compound & space group & functional & interband ε2 (0.5 eV) & interband ε2 (0.75 eV) & interband ε2 (1 eV) & interband ε2 (1.25 eV) & interband ε2 (1.5 eV) & interband ε2 (2 eV) \\
\hline
Sc3Zr3MnTe2 & P-62m & DFT (r2SCAN) & 43 & 36 & 37 & 27 & 25 & 16 \\
Ca2Ga7Ge & P-4m2 & DFT (r2SCAN) & 27 & 26 & 23 & 25 & 25 & 28 \\